Compound  Case  Theory  Smallest of the three oxygen vibration frequencies in the rigid-lattice approximation [1/cm]  O local vibrational mode (LVM) frequency, middle of three, host frozen [1/cm]  Wavenumber ν̃ of the highest of three localised oxygen vibrations in a static lattice [1/cm]
atomic O on the stepped Ru(10-15) surface  the most weakly bound atom of an adsorbed layer of 4.9 O atoms/nm² (5 per cell), with the others left on the surface, most stable site  rev-vdW-DF2  372  458  510